Simulation summary

A surface Ru atom (bonded to 2 H and 9 Ru, and to O of the adsorbate; level with the adsorbate-free surface's top heavy atom; one of 3 alike) beside reacted MeCHO (turned into C2H5O (with H from the slab, on Ru)) on Ru(0001), with a full layer of H in fcc hollows (coverage 0.99 per nm²) was studied in r²SCAN+rVV10 (remark: other products may be lower), where its internuclear distance of the ruthenium-hydrogen bond equals 1.88 Å, its smallest bond length d(Ru–Ru) equals 2.63 Å, its largest bonded Ru–Ru distance equals 2.75 Å and its r(Ru_surf–O_ads) equals 2.14 Å.